crystal  symmetry  system  method  remark  calculated E_gap [eV]  expt.
Al5 Co1 Cu3 (100) surface  I-4m2  d_slab = 6.0 Å  HSE  -  0.00  -
In2 Ta1 Ti1 (110) surface  P4/mmm  d_slab = 8.3 Å  GGA-PBEsol  -  0.00  -
Pd2Ni6N  Fm-3m  (111) surface, 16.9 Å film  HSE  -  0.00  -
Co3 Ga2 Mn1  Cmmm  -  HSE  -  0.00  -
F6 Pd1 Sr1  R-3m  -  HSE  -  4.40  -
indium(III) bromide  C2/m  two-dimensional crystal, 1 layer thick  r²SCAN  -  3.62  -
Sc2ZrAl6  P6/mmm  (10-10) surface, 6.6 Å film  r²SCAN  -  0.00  -
N4 Sc1 Zr4  I4/m  -  HSE  -  0.00  -
Rh1 Ru2 Sn3 U3  P-6  -  GGA-PBEsol  -  0.00  -
C1 Si3 (11-20) surface  P-6m2  d_slab = 8.5 Å  HSE  -  0.56  -
Ba4 Bi1 O1 Sb1  I4mm  -  HSE  -  1.17  -
Rh3 Ta1 (0001) surface  P6_3/mmc  d_slab = 13.3 Å  GGA-PBEsol  -  0.00  -
Pd12 W1 (001) surface  Im-3  d_slab = 7.3 Å  r²SCAN+SOC  -  0.00  -
Mg1 Zn2 Zr1  Fm-3m  -  GGA-PBEsol  -  0.00  -
BaPdIn  C2/m  (110) surface, 8.8 Å film  HSE  -  0.00  -
lithium chloride (10-10) surface  P6_3/mmc  d_slab = 12.3 Å  HSE12s  -  7.06  bulk LiCl (NaCl structure, Fm-3m): band gap = 9.4 eV
Al2 In1 N1 P2 (100) surface  I-4m2  d_slab = 9.4 Å  GGA-PBEsol  -  0.55  -
CoPd4Ni3  P3m1  (11-20) surface, 5.3 Å film  HSE  -  0.00  -
Ca3 In4 Ni4  -  (001) surface slab, roughly 8 angstroms thick, using the ordered phase's crystallographic axes, outermost indium atoms replaced by thallium  GGA-PBEsol  -  0.00  -
Ni4 Si1  I4/m  -  DFT-LDA  -  0.00  -
Ga1 Rh3 (100) surface  I4/mmm  d_slab = 7.7 Å  rMS-RPBEl  -  0.00  -
La2 O6 Pb1 Sn1  R3  -  PBEsol0  -  4.59  -
Cr1 Fe1 Nb1 Ta1 (110) surface  P4mm  d_slab = 4.3 Å  GGA-PBEsol  -  0.00  -
GaSiO3  P-31m  (10-11) surface, 10.1 Å film  HSEsol  -  4.71  -
Nd1 Ni2 P2 (100) surface  I4/mmm  d_slab = 3.9 Å  PBEsol+DMFT  4f levels left out  0.00  -
TaWS3Se  Pm  sheet, 2 layers  HSE06+D3(BJ)  -  0.00  -
Ir5 Ni1  P4/mmm  -  GGA-PBEsol  -  0.00  -
PtAg2Cu3  R3m  (11-20) surface, 8.1 Å film  GGA-PBEsol  -  0.00  -
Na4 Se4 Sn1  P-42_1c  -  r²SCAN  -  2.03  Na4 Se4 Sn1 (tetragonal): band gap = 2.17 eV (single crystal)
Ga8S8TeSe3  Pmm2  -  r²SCAN  -  2.46  -
Mg1 Pb2 Se3  P-3m1  -  HSE  -  0.64  -
Ni2 Sb1 Sn1 (11-20) surface  P-6m2  d_slab = 5.9 Å  HSE  -  0.00  -